First-principles data

Crystal & Space group & Functional & Formation enthalpy [eV per atom] \\
\hline
Ta2Se & P4/nmm & r2SCAN+D4 & -0.54 \\